| formula | symmetry | system | method | remark | result |
|---|---|---|---|---|---|
| molybdenum mononitride (MoN) | P31c | neutral vacant N site (site 2 of 2), 48-atom host supercell | r2SCAN | - | mean density of states in a window of roughly ±0.4 eV centred on E_F 0.369 states/eV per atom |
| C3Nb2Ta | R32 | - | PBEsol | - | mean density of states in a window of roughly ±0.4 eV centred on E_F 0.740 states/eV per atom; shear modulus (VRH average) 121.3 GPa; aggregate Young's modulus Y (VRH) 320.1 GPa; max. Γ phonon freq. (computed cell) 524.4 cm-1; energy relative to the composition-weighted average of NbC and TaC in their P-6m2 forms -0.519 meV atom⁻¹ |
| AlCo6Nb | P4/mmm | - | r2SCAN | - | mean density of states in a window of roughly ±0.4 eV centred on E_F 0.838 states/eV per atom; degree of spin polarisation around E_F -74.36 %; maximum local spin moment 1.579 μB |
| lautite (AsCuS) | Pnma | Li substitutional on Cu, substituted fraction x = 1/8 | PBEsol | - | mean density of states in a window of roughly ±0.4 eV centred on E_F 0.076 states/eV per atom |
| maldonite (Au2Bi) | - | Cd substitutional on Au, 6.25% Cd doping | PBEsol | - | mean density of states in a window of roughly ±0.4 eV centred on E_F 0.258 states/eV per atom |
| C2Hf3N2Ti | P4mm | Cl substitutional on N (next to 2 Hf and 4 Ti), substituted fraction x = 1/8 | PBE | - | mean density of states in a window of roughly ±0.4 eV centred on E_F 0.258 states/eV per atom |
| CoNiSi4 | P4/mmm | - | r2SCAN | doubtful | mean density of states in a window of roughly ±0.4 eV centred on E_F 0.193 states/eV per atom |
| Sr2CuO2I2 | - | sheet | LDA (VWN) | - | mean density of states in a window of roughly ±0.4 eV centred on E_F 0.220 states/eV per atom |
| ditantalum silicide (Ta2Si) | I4/mcm | neutral vacant Si site, 24-atom host supercell | LDA | - | mean density of states in a window of roughly ±0.4 eV centred on E_F 0.674 states/eV per atom |
| C12CdLi | P6/mmm | - | PBE | - | mean density of states in a window of roughly ±0.4 eV centred on E_F 0.130 states/eV per atom |
| W2CuAl5 | Cmmm | Ni substituting for Cu, under +1.6% of biaxial strain in the (110) plane, 1 in 4 | PBE | - | mean density of states in a window of roughly ±0.4 eV centred on E_F 0.291 states/eV per atom |
| TaNbC | P3m1 | Hf substituting for Nb, 1 in 9 | PBEsol | - | mean density of states in a window of roughly ±0.4 eV centred on E_F 0.445 states/eV per atom |
| ordered GaP0.5Sb0.5 | P3m1 | - | LDA | - | mean density of states in a window of roughly ±0.4 eV centred on E_F 0.067 states/eV per atom |
| fcc cobalt | - | neutral C interstitial, 27-atom host supercell | PBEsol | - | mean density of states in a window of roughly ±0.4 eV centred on E_F 1.119 states/eV per atom; degree of spin polarisation around E_F -52.91 %; maximum local spin moment 1.685 μB |
| Sn2SiGe3 | P3m1 | - | PBE+D3(BJ) | - | mean density of states in a window of roughly ±0.4 eV centred on E_F 0.081 states/eV per atom |
| In2Pt | Fm-3m | neutral vacant Pt site, 24-atom host supercell | r2SCAN | - | mean density of states in a window of roughly ±0.4 eV centred on E_F 0.419 states/eV per atom |
| A15 trimolybdenum silicide | Pm-3n | As substitutional on Si, substituted fraction x = 1/8 | PBE | - | mean density of states in a window of roughly ±0.4 eV centred on E_F 0.511 states/eV per atom |
| Zr4Ge3Sn | P3m1 | Sb substituting for Ge (next to 3 Sn and 3 Zr), under +2.4% of biaxial strain in the (0001) plane (on the ordered crystal's own axes), 16.7% Sb | LDA | - | mean density of states in a window of roughly ±0.4 eV centred on E_F 0.794 states/eV per atom |
| ordered TiS0.5Se1.5 | P3m1 | neutral H interstitial, 24-atom host supercell | r2SCAN+rVV10 | - | mean density of states in a window of roughly ±0.4 eV centred on E_F 0.286 states/eV per atom |
| LaB6 | Pm-3m | neutral La interstitial, 28-atom cell | rSCAN | - | mean density of states in a window of roughly ±0.4 eV centred on E_F 0.181 states/eV per atom |
| ordered Ba0.5Sr0.5 | Pm-3m | - | PBE | - | mean density of states in a window of roughly ±0.4 eV centred on E_F 1.519 states/eV per atom |
| B2CoNi3 | Fmm2 | Cu substitutional on Ni (next to 4 B, 3 Co and 8 Ni), 16.7% Cu doping | PBEsol | - | mean density of states in a window of roughly ±0.4 eV centred on E_F 0.705 states/eV per atom; degree of spin polarisation around E_F -7.49 %; maximum local spin moment 0.382 μB |
| CSi3 | P-4m2 | - | PBE | - | mean density of states in a window of roughly ±0.4 eV centred on E_F 0.130 states/eV per atom |
| ScSn3 | P63/mmc | Lu substitutional on Sc, 16.7% Lu doping | rSCAN | - | mean density of states in a window of roughly ±0.4 eV centred on E_F 0.545 states/eV per atom |
| CHf5N4 | Immm | - | LAK | - | mean density of states in a window of roughly ±0.4 eV centred on E_F 0.258 states/eV per atom |
| W2Mo2Se3Te5 | Pm | - | r2SCAN+rVV10 | - | mean density of states in a window of roughly ±0.4 eV centred on E_F 0.248 states/eV per atom |
| Al4CuRu | R-3m | - | MS2 | doubtful: the average over energy may be far from the value at the Fermi level itself, and can even change the other way | mean density of states in a window of roughly ±0.4 eV centred on E_F 0.372 states/eV per atom |
| Ga4NP3 | P-43m | neutral P on the Ga site, 32-atom host supercell | PBE | doubtful | mean density of states in a window of roughly ±0.4 eV centred on E_F 0.035 states/eV per atom |
| molybdenum monoarsenide (MoAs) | P63/mmc | W substitutional on Mo (site 2 of 2), substituted fraction x = 1/16 | r2SCAN+SOC | - | mean density of states in a window of roughly ±0.4 eV centred on E_F 0.452 states/eV per atom |
| ScTiN2 | Pmmn | In substituting for Ti, 1 in 8 | PBE | - | mean density of states in a window of roughly ±0.4 eV centred on E_F 0.280 states/eV per atom |
| δ′-niobium nitride | - | - | LAK | - | mean density of states in a window of roughly ±0.4 eV centred on E_F 0.171 states/eV per atom |
| Pt4NiSi5 | P3m1 | Al substituting for Si (site 2 of 5), 20% Al | LAK | - | mean density of states in a window of roughly ±0.4 eV centred on E_F 0.340 states/eV per atom |